Calculations on CaRuGe (No. 129) with phonons alone in PBEsol, at 300 K yield an electron mean free path λ (300 K) of 6.8 nm. Calculations on L10 ZrHg (P4/mmm) with LDA yield a formation energy from the elements of -0.35 eV atom⁻¹.